Crystal & Space group & Case & Functional & Remark & Average electron effective mass [m_e] \\
\hline
Na$_{3}$Cu$_{3}$P$_{2}$S$_{8}$ & P1, triclinic & - & GGA-PBEsol & - & 0.30 \\
B$_{2}$NP & P-4m2, tetragonal & - & BEEF-vdW & - & 0.35 \\
CdBeZnHgTe4 & I-4 & - & WC & - & 0.08 \\
CaZnSiGeN4 & I-4 & - & WC & - & 0.27 \\
germanium diarsenide & Pbam, orthorhombic & 2D slab, 2-layer slab & HSE06+D3(BJ) & - & 0.19 \\
SrGa2S4 & I422 & - & SCAN & - & 0.43 \\
Pb$_{3}$ZnSSe$_{3}$ & Amm2, orthorhombic & - & GAM & doubtful: it relaxed to a cell whose proportions differ from the given one's by over 8% & 0.38 \\
ordered OsSi$_{0.5}$Ge$_{0.5}$ & P2$_{1}$, monoclinic & - & GGA-PBEsol & doubtful & 1.39 \\
Cd$_{2}$Zn$_{5}$HgS$_{2}$Te$_{6}$ & Amm2, orthorhombic & - & PBEsol+D3 & - & 0.07 \\
ScGaSi$_{2}$O$_{7}$ & C2, monoclinic & - & r²SCAN & - & 0.76 \\
Rb2OsO4 & I-42m & - & GGA-PBEsol & - & 2.94 \\
RbNaCdO$_{2}$ & C2/c, monoclinic & - & GGA-PBEsol & - & 0.30 \\
Mg$_{2}$ZnHgSe$_{4}$ & Cm, monoclinic & - & HSE06 & - & 0.15 \\
La3ScLu4S12 & Pm & - & GGA-PBEsol & - & 2.23 \\
Pb$_{3}$Hg$_{3}$SeTe$_{4}$S & Cm, monoclinic & - & GGA-PBEsol & doubtful & 0.35 \\
LaAgF$_{4}$ & P4/mmm, tetragonal & - & r2SCAN+D3(BJ) & - & 0.57 \\
CaAgTeI & C2/m, monoclinic & - & rev-vdW-DF2 & - & 0.25 \\
ordered CdS$_{0.8}$Se$_{0.2}$ & I-4, tetragonal & - & r2SCAN+rVV10 & - & 0.14 \\
AlGaS2I2 & Pc & - & r2SCAN+D3(BJ) & - & 0.51 \\
CsTiO$_{6}$I & C2, monoclinic & - & r²SCAN & - & 0.87 \\
Zr4Rh4Sb3As & P-43m & - & r²SCAN & doubtful: two programs disagree under PBEsol & 2.00 \\
lithium hexafluoroplumbate & P-31m, trigonal & - & r²SCAN & - & 0.91 \\
Cd$_{2}$HgSe$_{2}$Te & Imm2, orthorhombic & - & r²SCAN & - & 0.04 \\
Ag$_{3}$AuHg$_{2}$O$_{8}$ & P-1, triclinic & - & GGA-PBEsol & - & 1.23 \\